{"compound": "amorphous-phase InGaZnO4", "system": "Zn atom (bonded to 4 O; 3.01 Å from the defect) at an O vacancy holding two H (charge 0; as two H on metals; the missing O was bonded to 3 In and 1 Zn; nearest metals Zn at 1.9 Å, In at 2.2 Å, In at 2.2 Å, In at 2.3 Å and Zn at 3.0 Å)", "method": "LAK on r²SCAN geometries", "remark": "such values missed their lab check; a learned potential made the glass", "⁶⁷Zn quadrupole coupling C_Q (eQV_zz/h) [MHz]": -14.3}